Computed values

[SG4] orthorhombic InPdCa2 (Cmmm, #65): volume per atom = 24 Å³/atom
[GGA-PBEsol] monoclinic ordered Ga0.25Al0.75N (C2/m, #12), -3% biaxial strain in the (001) plane: lowest Γ-point phonon frequency excluding acoustic modes (imaginary reported as negative) = 224.0 cm-1, average lattice thermal conductivity of the isotopically pure crystal at room temperature = 31.47 W/m·K
[HSE06 hybrid DFT] SrThCl6 (R-3), +1.5% shear strain between [11-20] and [0001] (remark: doubtful: the k-points may have missed a band edge, or a crossing of bands): calculated band gap = 6.6 eV
[SevenNet-l3i5 (machine-learned potential)] monoclinic PtNiAs4 (P21/c, #14): volume per atom = 17 Å³/atom
[PET-OMAD-S (machine-learned potential)] orthorhombic AlIn2BAs4 (Amm2, #38): ΔH_f = 0.0 eV/atom
[AM05] tetragonal MoTi2ZrGe2 (P4mm, #99): volume per atom = 16 Å³/atom
[r²SCAN+D3(BJ)] monoclinic copper zinc silicon sulfide (Cu2ZnSiS4) (Pc, #7), -1.2% biaxial strain in the (100) plane: strain energy = 2.280 meV atom⁻¹, average in-plane normal stress (+ tensile, − compressive) = -1.740 GPa
[HSE06 hybrid DFT] orthorhombic ordered In0.6Ga0.4P0.6As0.4 (Imm2, #44), +2% biaxial strain in the (001) plane: maximum distance from In to its first-shell neighbors = 2.624 Å, strain along the (001) plane normal = -1.968 %
[MACE-MPA-0 (machine-learned potential)] tetragonal PbTa2 (I4/mmm, #139), -3.6% biaxial strain in the (110) plane: lowest Γ-point phonon frequency excluding acoustic modes (imaginary reported as negative) = 109.3 cm-1
[vdW-DF3-opt2] monoclinic ordered Cs0.5K0.5HS (Pm, #6): calculated band gap = 2.8 eV
[GGA-PBEsol] orthorhombic RhCu2Ru3Mo2 (Amm2, #38): B_0 = 281 GPa
[GGA-PBEsol] orthorhombic IrCoGe2 (Pmn21, #31), -2% uniaxial strain along [010]: density of electronic states g(E) within roughly 0.2 eV on either side of the Fermi level = 0.786 states/eV per atom, strain energy = 2.776 meV atom⁻¹, uniaxial tensile stress (negative in compression) = -3.057 GPa
[r2SCAN meta-GGA] CsCl-type RuV, +2% biaxial strain in the (110) plane: mass density = 9.295 g cm⁻³, ⟨d_NN⟩ = 2.570 Å, shortest V–X distance (X in the first shell) = 2.570 Å, maximum distance from V to its first-shell neighbors = 2.638 Å, strain along the (110) plane normal = -1.983 %
[GGA-PBEsol] monoclinic Zn3AgKO4 (Cm, #8), +0.8% biaxial strain in the (010) plane: volume per atom = 13 Å³/atom
[r²SCANh+SOC] trigonal Ga5InPSb5 (P3m1, #156) (remark: doubtful: the k-points may have missed a band edge, or a crossing of bands): calculated band gap = 0.5 eV
[vdW-DF-C09] trigonal TaSnTiSe6 (P3m1, #156), -2% biaxial strain in the (10-10) plane: density of electronic states g(E) within roughly 0.2 eV on either side of the Fermi level = 0.334 states/eV per atom